Calculated properties

compound; symmetry; case; theory; remark; result
LuAu₄; I4/mmm; fixed LaAu₄ cell; GGA-PBEsol; without LO-TO splitting; top zone-centre optical mode 168 cm^-1
NbMnRuIr; F4̄3m; (111)-plane biaxial strain: +1%, cell clamped out of plane; DFT-LDA; -; computed Eg 0.00 eV
BaSr₂CaO₄; P4/mmm; -; SevenNet-0 (machine-learned potential); -; "isotropic shear modulus μ (Hill approximation) 43.82 GPa; E_Hill 111.7 GPa; largest normal-mode wavenumber at the simulation cell's Brillouin-zone center 318.9 cm^-1; Poisson's ratio (Voigt–Reuss–Hill average) 0.275; polycrystalline P-wave velocity 5.444 km/s; shear sound speed (polycrystalline) 3.034 km/s"
L12 VRh₃; -; uniaxially strained by +1.5% along [111], zero transverse strain; MACE-MPA-0 (machine-learned potential); -; minimum optical phonon frequency ω_min at the Γ point (imaginary modes negative) 98.25 cm^-1
FrLuS₂; P6₃/mmc; -; r2SCAN meta-GGA; -; direction-averaged hole mass mh (harmonic mean) 0.684 mₑ
NbRhIr₂; P4/mmm; -; GGA-PBEsol; -; "directionally averaged resistivity–mean free path product 10.93 10⁻¹⁶ Ω m²; in-plane ρ0 × λ (⊥ c) 10.48 10⁻¹⁶ Ω m²; ρλ along the c-axis 11.96 10⁻¹⁶ Ω m²; Poisson's ratio (Voigt–Reuss–Hill average) 0.242; polycrystalline P-wave velocity 5.982 km/s; shear sound speed (polycrystalline) 3.491 km/s"
Ba₅Se₄Te; Immm; -; GGA-PBEsol; doubtful; electron effective mass 0.40 mₑ
Cu₃PO₄ (copper(I) phosphate); P4̄3m; -; r2SCAN meta-GGA; -; enthalpy of formation -1.18 eV/atom
ZrPbO4; Cmmm; on the lattice of ZrSnO4; mTASK; -; computed minimum direct band gap 2.667 eV
Mn₂FeNi; Pmm2; -; HSE06 hybrid DFT; -; "electronic DOS in a window of about ±0.2 eV centered on the Fermi energy 0.531 states/eV per atom; Fermi velocity averaged over the Fermi surface 4.020 10⁵ m/s; isotropic shear modulus μ (Hill approximation) 137.6 GPa; E_Hill 359.4 GPa; Poisson's ratio (Voigt–Reuss–Hill average) 0.306; polycrystalline P-wave velocity 7.275 km/s"
Zr₂Bi; I4/mmm; -; DFT-LDA; -; computed Eg 0.00 eV
NbRu₃; I4/mmm; fixed NbAl₃ cell; LAK; -; "electronic DOS in a window of about ±0.2 eV centered on the Fermi energy 1.228 states/eV per atom; Fermi velocity averaged over the Fermi surface 3.842 10⁵ m/s"